Simulation summary

initially bare Cu2O(111), after adsorbing 14.5 HCl per nm², removal of one surface atom as H2O(g), 1.24 nm² cell by HSE06//r2SCAN+rVV10 (remark: not checked against measurements; a rebuilt layer, which a real surface needn't reach; an upper bound) => removal energy (at the easiest site found, with any ligands taken from the surface) 0.74 eV
β-Ga2O3 in C2/m, no. 12, (Si_{Ga}–In_{Ga}) defect complex, charge +1, on the Ga site with 6 O at 1.94 to 2.07 Å and the Ga site with 4 O at 1.84 to 1.87 Å, atom: O with 1 Si at 1.64 Å, 1 Ga at 1.88 Å and 1 In at 2.16 Å, 1.6 Å from the defect by HSE06 ΔSCF on r2SCAN geometries (remark: such values missed their lab check) => core-level O 1s binding-energy shift (relative to the same site in the perfect crystal) 1.17 eV, core-level O 1s binding-energy shift (relative to the mean over O's sites in the perfect crystal) 1.30 eV
Cr atom dissolved interstitially in amorphous InGaZnO4, charge +3, mean over cells by r2SCAN+rVV10 on r2SCAN geometries (remark: not checked against measurements; a learned potential made the glass) => barrier to migrate 10 Å from its lowest site 3.31 eV
Si52N56H16 model of Si-rich a-SiN:H with 13% hydrogen content, one H2 molecule, at one cell's bottleneck, in a ring of 7 Si and 5 N atoms, centred 1.3 Å from the nearest atom of the undisturbed glass, closest contact H to H 1.54 Å by transition-state theory on r2SCAN+rVV10 (remark: not checked against measurements; the glass is a bond-switching model; uncertain by an order of magnitude or more; a real film may be far more permeable) => log10 of the permeability in mol/(m s Pa) (that cell's, dilute gas, 25 °C) -59.4, log10 of the permeability in mol/(m s Pa) (that cell's, dilute gas, 200 °C) -42.5, log10 of the permeability in mol/(m s Pa) (that cell's, dilute gas, 400 °C) -33.9